DFT results

[r²SCAN+rVV10] orthorhombic Sc2TeSe2 (Immm, #71), (001) slab, half a plane of Te termination above Sc, from the bulk band edges: ionization potential (IP) = 6.07 eV